Within DFT (r2SCAN), an In atom (with a share of the trapped electrons; neighbours O at 2.11, 2.24, 2.36 and 2.37 Å; nearest metal In at 2.82 Å; 2.71 Å from the defect) at interstitial H (charge -1; as a hydroxyl; nearest metals In at 2.5 Å, In at 2.6 Å, In at 2.7 Å, In at 2.8 Å and In at 2.9 Å) in amorphous In$_2$O$_3$ (remark: a learned potential made the glass; it may ionize in a larger cell; metals trap two of the electrons, and in HSE06 such forms are almost never as stable as charge +1; includes a lasting rearrangement of the glass) is found to have a change in s-orbital occupation in the atomic sphere relative to the same atom in the defect-free structure of 0.13.
An In atom (with a share of the trapped electrons; neighbours O at 2.09, 2.15, 2.19 and 2.45 Å; nearest metal Zn at 2.65 Å; 1.82 Å from the defect) at an O vacancy holding one H (charge -1; as H on metal; the missing O was bonded to 2 In, 1 Ga and 1 Zn; nearest metals In at 1.8 Å, Zn at 1.9 Å, Ga at 2.3 Å, In at 2.6 Å and Zn at 3.0 Å) in amorphous InGaZnO$_4$ was studied in DFT (r2SCAN) (remark: a learned potential made the glass; it may ionize in a larger cell; metals trap two of the electrons, and in HSE06 such forms are almost never as stable as charge +1), where its change in s-orbital occupation in the atomic sphere relative to the same atom in the defect-free structure equals 0.16.
Within DFT (r2SCAN), a Ga atom (with a share of the trapped electrons; neighbours O at 1.84, 1.96 and 2.15 Å; nearest metal In at 2.84 Å; 1.49 Å from the defect) at an O vacancy (charge 0; the missing O was bonded to 1 In and 2 Ga; nearest metals Ga at 1.5 Å, In at 1.9 Å, Ga at 2.4 Å, Ga at 3.3 Å and Ga at 3.7 Å) in In-Ga-Zn oxide (amorphous, 2:3:1 metal atomic ratio) (remark: a learned potential made the glass) is found to have a change in s-orbital occupation in the atomic sphere relative to the same atom in the defect-free structure of 0.14.
Within DFT (r2SCAN), a Ga atom (with a share of the trapped electrons; neighbours O at 1.87, 1.90 and 1.99 Å; nearest metal Ga at 2.46 Å; 4.18 Å from the defect) at interstitial H (charge -1; as a hydroxyl; nearest metals Zn at 2.4 Å, Zn at 2.5 Å, Ga at 2.6 Å, Ga at 2.8 Å and Zn at 3.0 Å) in amorphous Ga-Zn-O with Ga:Zn = 1:1 (remark: a learned potential made the glass; metals trap two of the electrons; includes a lasting rearrangement of the glass) is found to have a change in s-orbital occupation in the atomic sphere relative to the same atom in the defect-free structure of 0.09.
An In atom (with a share of the trapped electrons; neighbours O at 2.08, 2.11 and 2.18 Å; nearest metal In at 2.96 Å; 1.5 Å from the defect) at an O vacancy (charge 0; the missing O was bonded to 3 In; nearest metals In at 1.5 Å, In at 2.2 Å, In at 2.6 Å, In at 3.5 Å and Zn at 3.5 Å) in In-Ga-Zn oxide (amorphous, 5:1:6 metal atomic ratio) was studied in DFT (r2SCAN) (remark: a learned potential made the glass; includes a lasting rearrangement of the glass), where its change in s-orbital occupation in the atomic sphere relative to the same atom in the defect-free structure equals 0.14.
A Ga atom (with a share of the trapped electrons; neighbours O at 1.89, 1.89 and 2.06 Å; nearest metal Zn at 2.52 Å; 1.95 Å from the defect) at an O vacancy (charge 0; the missing O was bonded to 2 Ga and 1 Zn; nearest metals Zn at 1.5 Å, Ga at 1.9 Å, Ga at 2.4 Å, Zn at 3.2 Å and Zn at 3.4 Å) in amorphous Ga-Zn-O with Ga:Zn = 1:2 was studied in DFT (r2SCAN) (remark: a learned potential made the glass), where its change in s-orbital occupation in the atomic sphere relative to the same atom in the defect-free structure equals 0.11.
A Ga atom (with a share of the trapped electrons; neighbours O at 1.87, 1.91 and 2.01 Å; nearest metal Ga at 2.43 Å; 1.79 Å from the defect) at an O vacancy (charge 0; the missing O was bonded to 2 Ga and 2 Zn; nearest metals Ga at 1.6 Å, Ga at 1.8 Å, Zn at 2.5 Å, Zn at 2.6 Å and Zn at 2.8 Å) in amorphous Ga-Zn-O with Ga:Zn = 2:1 was studied in DFT (r2SCAN) (remark: a learned potential made the glass), where its change in s-orbital occupation in the atomic sphere relative to the same atom in the defect-free structure equals 0.16.
An In atom (with a share of the trapped electrons; neighbours O at 2.06, 2.09 and 2.15 Å; nearest metal In at 2.92 Å; 1.46 Å from the defect) at an O vacancy (charge 0; the missing O was bonded to 3 In and 1 Ga; nearest metals In at 1.5 Å, Ga at 1.8 Å, In at 2.3 Å, In at 2.4 Å and Zn at 3.0 Å) in amorphous In-Ga-Zn oxide (In:Ga:Zn = 3:1:2) was studied in DFT (r2SCAN) (remark: a learned potential made the glass; it may ionize in a larger cell), where its change in s-orbital occupation in the atomic sphere relative to the same atom in the defect-free structure equals 0.13.